Simulation summary

Q: What does GGA-PBEsol give for InGaAlN3 (Cm) (Cm order with 57% unlike pairs)?
A: The energy relative to the Cm ordering with 71% unlike pairs is 1.177 meV atom⁻¹.